Calculated properties

wurtzite aluminum nitride [P63mc], Al-site Pt, charge -1, spin 1, about Cs symmetry, nucleus: N with 3 Al at 1.84 to 1.85 Å and 1 Pt at 2.17 Å, 2.17 Å from the atom with the most spin; hybrid DFT (HSE06); principal ¹⁴N hyperfine value (smallest in size) 6.74 MHz; principal ¹⁴N hyperfine value (middle in size) 7.76 MHz; principal ¹⁴N hyperfine value (largest in size) 19.6 MHz; core-polarization part of the isotropic ¹⁴N hyperfine coupling -4.25 MHz